DFT results

Formula; Space group; System; Method; Remark; Result
gaseous RuO(N(CH3)2)F3; -; -; ωB97X-D3(BJ); -; permanent dipole moment 5.26 D
wurtzite cadmium monosulfide; No. 186; S-site P (P_{S}), Δμi = 0 for all elements, relative to the elemental phases; r²SCAN+rVV10 with HSE06 band edges; not checked against measurements; "formation energy with the Fermi level at midgap 2.44 eV; most stable charge state with the Fermi level at midgap -1 e"
reaction 1/2 [RhCl(PF3)2]2(g) + 3/2 SiH2Cl2(g) → RhSi(s) + 2 PF3(g) + 1/2 SiCl2(g) + 3 HCl(g); -; -; CCSD(T) with measured sublimation enthalpies and rev-vdW-DF2's formation energy of the solid; -; reaction enthalpy at 298 K 1.39 eV
(2×1)-reconstructed Si0.5Ge0.5(100) with each dimer atom capped by one H; -; reaction PH3 → PH2* + H* (opening one of the surface's Si-Ge bonds), surface cell area 1.22 nm²; r²SCAN+rVV10; one random arrangement of the alloy; "length of the P-Ge bond created by the reaction, measured in the product 2.35 Å; length of the H-Si bond created by the reaction, measured in the product 1.49 Å"
the aqueous conversion of [Hg(C2H7NO)(H2O)3]²⁺ (roughly trigonal bipyramidal, singlet, ligand bound by 1 alcohol OH and 1 amine N, protonated at coordinated alcohol O) to [Hg(C2H7NO)(H2O)4]²⁺ (square pyramidal, singlet, ligand bound by 1 amine N, protonated at alcohol O); -; "balanced by liquid water; ligand, in any protonation state: ethanolamine"; LC-ωPBE-D3(BJ)/SMD//B3LYP-D4 with no outer waters; not checked against measurements; standard free energy change ΔG° at 25 °C 14.8 kJ mol⁻¹
gas-phase reaction SiCl3N(C(CH3)(NCH3))(CH3) → SiCl3NC(CH3)(NCH3) + CH3; -; -; a collision-limit estimate on PBE0-D3(BJ) with Lindemann falloff; not checked against measurements; log₁₀ kub (s⁻¹), upper bound at T = 300 °C and p(N2) = 100 Pa -12.7
gaseous Rh(SiH3)(CO)2; -; name: dicarbonyl(silyl)rhodium; r²SCAN-D4//ωB97X-D3(BJ); not checked against measurements; "IE_v 8.24 eV; adiabatic ionization energy 8.04 eV; vertical electron affinity (VEA) 1.44 eV; AEA 1.81 eV; first VDE of the corresponding monoanion 1.97 eV"
first transition state in the aqueous oxidation of the Si-C bond of Si(OH)3-CH2SiH3 (a cluster model of SiC or SiCO) by peracetic acid; -; "3 further explicit waters, etchant at 1 mol/L, multistep oxidation; at this point: Si-O forms and H transfer"; ωB97M-V/SMD//B3LYP-D4; -; "Si–C(leaving group) Wiberg bond index 0.76; q_IAO(central Si) 1.81 e; charge of the departing C atom in the intrinsic atomic orbital basis -1.13 e; WBI(Si–O, forming) 0.18"
gaseous CCl2I⁺; -; singlet, cation of: dichloroiodomethyl radical; ωB97X-D3(BJ); -; "central atom–ligand distance d(C–Cl) 1.644 Å; r(C-I) 2.002 Å; Cl-C-Cl bond angle 119 deg; chlorine–carbon–iodine angle 121 deg"
amorphous HfO2 with 6.7 OH per nm²; -; "reaction C2H5O* + H2 → EtOH + H* at a full inhibitor layer of ethanol (bound by EtOH + OH* → C2H5O* + H2O; 5.9 per nm²), 1.19 nm² cell, gas at 10 Pa"; transition-state theory on optB88-vdW//r²SCAN+rVV10; "r2SCAN+rVV10 missed its lab check on layers' densities and losses; one patch of a glass that a learned potential made; the reference surface relaxed to a lower form"; "Arrhenius activation energy referenced to the adsorbed state at 250 °C 1.22 eV; log k (base 10, k in s⁻¹) for the surface reaction from the adsorbed state at 250 °C -0.1; lg(k_rev/s⁻¹), T = 250 °C 12.4; Arrhenius activation energy of the gaseous product's desorption step, 250 °C 0.63 eV; common logarithm of k_des in s⁻¹ for the volatile product at 250 °C 11.2; log10 of the fraction of impinging molecules that react at 250 °C -15.0"
gaseous ZrCpCl2; -; name: dichloro(cyclopentadienyl)zirconium; ωB97X-D3(BJ); -; "shortest center-to-ligand Zr-C distance 2.441 Å; largest Zr–C separation between centre and ligand 2.491 Å; central atom–ligand distance d(Zr–Cl) 2.366 Å; Cl-Zr-Cl bond angle 118 deg; minimum chlorine–zirconium–cyclopentadienyl angle 119 deg; largest Cl–Zr–cyclopentadienyl angle 122 deg"
amorphous SiO2 of ordinary density, built by bond switching; -; reaction Si-O + NH3 → Si-NH2 + H-O of one molecule with one Si-O bond, at one 1.64 Å bond picked for a low product, with the attacked Si bonded to 4 O, and the leaving O to 2 Si at an angle of 143° to the bond; r²SCAN+rVV10; "not checked against measurements; the glass is a bond-switching model"; encounter complex energy relative to the infinitely separated molecule and glass -0.44 eV
polar orthorhombic (Pca21) HfO2 with Sr on 3.12% of the cation sites and compensating vacancies on 1.56% of the O sites; -; (001) film at +1% biaxial strain, one quasi-random Hf31SrO63 cell, single domain, axis 1 the long one and 3 along the polarization as counted from fluorite; DFT-r2SCAN; not checked against measurements; out-of-plane d33,f of a substrate-clamped film -4.40 pm/V
IrAl; Pm-3m; interstitial H, under 1 bar of H2, if no compound forms; PBEsol on rescaled r²SCAN geometries; "not checked against measurements; the real crystal is probably full of vacancies, unlike this ideal one"; "log₁₀ solubility of H (H/host atomic ratio) at 100 °C -22.4; log₁₀ solubility of H (H/host atomic ratio) at 400 °C -13.9; log₁₀ solubility of H (H/host atomic ratio) at 800 °C -9.9"
O diffusion along the Σ13 (510)[001] symmetric tilt grain boundary in bcc Mo; -; -; RPBE; the same calculation in r2SCAN missed its lab check; "migration activation energy Em of the O interstitial along [001] 0.58 eV; migration activation energy Em of the O interstitial along [1-50] 2.23 eV"
*AlH(CH3)2F → *AlH(CH3)2 + *F on RuAl(100) (Al-terminated); -; -; harmonic transition-state theory on rev-vdW-DF2; this method missed its lab check on barriers; "log10 of the forward rate constant in s⁻¹ at 200 °C 7.4; log10 of the forward rate constant in s⁻¹ at 300 °C 8.3; log10 of the forward rate constant in s⁻¹ at 400 °C 9.0; log10 of the backward rate constant in site⁻¹ s⁻¹ at 300 °C and unit coverages 10.3"
Si(SiH3)(SnH3)(OH)-H + H2O2 reaction (aqueous Si-H oxidation, cluster model of SiGeSn); -; 3 additional explicit water molecules, 1 M etchant, single-step oxidation; PBE0-D3(BJ)/SMD//B3LYP-D4; "this method missed its lab check; the change with temperature is unreliable; B3LYP-D4 and ωB97M-V disagree, so the saddle may be misplaced; a lower path may exist"; decadic logarithm of the Eyring–Polanyi rate per bond in s⁻¹ at 80 °C with etchant at 1 mol dm⁻³ -6.9
CH3 adsorbed on Al/Sc-terminated Al3Sc(111); -; -; detailed balance with unit sticking on r²SCAN+rVV10//rev-vdW-DF2; the same calculation in rev-vdW-DF2 missed its lab check on binding energies; "log10 of the rate constant for desorption in s⁻¹ at 200 °C -4.6; log10 of the rate constant for desorption in s⁻¹ at 300 °C -1.0; log10 of the rate constant for desorption in s⁻¹ at 400 °C 1.6"
O at the Ru/TiN coincidence phase boundary, (0001) plane of Ru against the N-terminated (111) plane of TiN; -; areal solute density 1/1.01 nm⁻², commensurate 16:13 surface cells, θ = 13.9°, ε(TiN) = 0.3%, 0.3%; DFT-r2SCAN; "this method missed its lab check; an idealized interface, with no sites tried inside the TiN"; "Rice-Wang strengthening energy per solute atom (positive = strengthening, negative = embrittling), solute remaining on the Ru surface -2.28 eV; Δ(2γ_int), solute on the Ru fracture surface -0.36 J m-2"
CF3 + CH2 dissociation channel of the isolated CF3CH2 molecule; -; parent molecule: 2,2,2-trifluoroethyl radical; PBE0-D3(BJ)//ωB97X-D3(BJ); not checked against measurements; bond dissociation energy D_0 4.50 eV
gaseous YHCl2⁻; -; doublet, anion of: dichlorohydridoyttrium; ωB97X-D3(BJ); -; "harmonic frequency ω_1 (of 6 modes, lowest first) 72 cm-1; harmonic frequency ω_2 (of 6 modes, lowest first) 236 cm-1; harmonic frequency ω_3 (of 6 modes, lowest first) 307 cm-1; harmonic frequency ω_4 (of 6 modes, lowest first) 311 cm-1; harmonic frequency ω_5 (of 6 modes, lowest first) 394 cm-1; harmonic frequency ω_6 (of 6 modes, lowest first) 1321 cm-1"
the aqueous equilibrium [SnCl2(H2O)2] ⇌ [SnCl2(OH)]⁻ + H2O + H⁺; -; -; r²SCAN-D4/SMD//B3LYP-D4 with 12 explicit outer waters; "the same calculation in ωB97M-V/SMD missed its lab check; the method's mean absolute error on like measurements is 2.6 log units"; acid dissociation constant (pKa) at 25 °C -1.3
amorphous InGaZnO4 of low density (5.24 g/cm³); -; Ga atom (bonded to 4 O at 1.82 to 1.92 Å), defect-free, quenched sample 4; r²SCAN with semicore states; "such values missed their lab check; a learned potential made the glass"; ⁷¹Ga quadrupole coupling C_Q (eQV_zz/h) 23.2 MHz
gaseous Rh(C5Me5)(CO); -; name: carbonyl(pentamethylcyclopentadienyl)rhodium; ωB97M-V//ωB97X-D3(BJ); a ground state's spin is unsure; "E(cation, optimized) − E(cation, neutral geometry) -0.28 eV; energy of the relaxed anion relative to the anion at the neutral geometry -0.33 eV"
the aqueous cleavage of the Ge-O bond of Ge(OH)3-OGe(OH)3 (a cluster model of GeO2) by two HF; -; 3 further explicit waters, etchant at 1 mol/L, its parts already together, an alternative to the lowest path found, associative path; LC-ωPBE-D3(BJ)/SMD//B3LYP-D4; this method missed its lab check; ΔG‡(25 °C, largest rise from reactants or any earlier minimum) 46.9 kJ mol⁻¹
Ti2AlN; No. 194; Si diffusion by exchange with a vacancy, replacing aluminum, with an aluminum-site vacancy as its partner; optB86b-vdW on r²SCAN geometries; "the same calculation in r2SCAN missed its lab check; diffusion in real samples may be far faster"; equilibrium-vacancy diffusion activation energy with μ_Al set to bulk Al 3.74 eV
SiBr2I2* → SiBr2I* + I* on the Si-terminated (10-11) surface of hexagonal MoSi2; -; -; r²SCAN+rVV10//rev-vdW-DF2; "the same calculation in rev-vdW-DF2 missed its lab check; the surface itself rearranges; no saddle, as the path falls straight to the products"; "top of the proposed energy profile, referenced to the adsorbed reactant 0.20 eV; barrier along the proposed path, relative to the gas-phase reactant -0.49 eV"
H_i in the interfacial region of GeO2 on Ge(001); -; distance to interface 1 = 2.4 Å, in a-GeO2, CN(O) = 1 at q = +1, CN(O) = 1 at q = -1; DFT-HSE06; "one site in one model; its depth differs with its charge"; "spin-only total magnetic moment of the supercell, charge state +1 0.00 Bohr magnetons; nearest-neighbor distance of the H atom, to O, charge state +1 1.006 Å; q_IAO(H), charge state +1 0.40 e"
O vacancy near the interface of Hf0.5Zr0.5O2/SiO2 on the Si(001) substrate; -; 4.7 Å into the amorphous Hf0.5Zr0.5O2 from interface 3, the second interface of SiO2 with Hf0.5Zr0.5O2, at a site bonded to 2 Hf + 1 Zr; DFT-HSE06; one site in one model; "spin-only total magnetic moment of the supercell, charge state +2 0.00 Bohr magnetons; minimum cross-vacancy Zr-Hf distance, q = +2 4.04 Å"
clean MgO(100) slab; -; "O atom (bonded to C, and to Mg of the surface; one of 2 alike) of intact adsorbed CO2, at a coverage of 0.71/nm²"; HSE06 ΔSCF on r²SCAN+rVV10 geometries; not checked against measurements; ΔBE(O 1s) vs. O bonded to C in CO2(g) -5.39 eV
interstitial F in amorphous In-Ga-Zn oxide (In:Ga:Zn = 10:1:1); -; at a site where it rests at charge -1 as a fluoride ion, with F bonded to Zn at 2.10 Å, In at 2.17 Å, In at 2.35 Å, Fermi level at the conduction band minimum, against ½F2; HSE06 (relaxed in HSE06); "a learned potential made the glass; not checked against measurements; one site in one model"; E^f (q = -1) -2.80 eV
[Co(H2O)6]²⁺ + F⁻ = [CoF(H2O)5]⁺ + H2O in aqueous solution; -; -; ωB97M-V/SMD//B3LYP-D4 with 12 explicit outer waters; "this method missed its lab check; the method's mean absolute error on like measurements is 1.8 log units"; "log₁₀ K_bind (25 °C) 3.7; standard Gibbs free energy of reaction at 25 °C -20.9 kJ mol⁻¹"